At the DFT (PBE) level, PdSi2Ti in P21/m, monoclinic shows a cell length a of 4.918 Å, a cell length b of 3.540 Å, a c of 7.008 Å, a volumetric mass density of 5.740 g cm⁻³, a nearest-neighbor distance averaged over all atoms of 2.442 Å and a lattice angle β of the conventional cell of 93.77 °.
At the DFT (PBE) level, Zn substituting for Ag (ZnAg) (site 4 of 5) in Ag5Li3 in P3m1, trigonal (20% Zn) shows a cell length a of 2.924 Å, a c of 18.50 Å, a mean dopant-site bond length (CN = 12) of 2.858 Å and a change in average atomic volume of -1.739 %.
At the DFT (PBE) level, Sc substituting for Zr (ScZr) in Ba2O6SnZr in P4/mmm, tetragonal (1 in 4) shows a cell length a of 4.223 Å, a c of 8.377 Å, a mean dopant-site bond length (CN = 6) of 2.131 Å and a change in average atomic volume of -0.004 %.
According to DFT (PBE), TeSe in C2 has a cell length a of 13.48 Å, a cell length b of 4.425 Å and a c of 7.853 Å.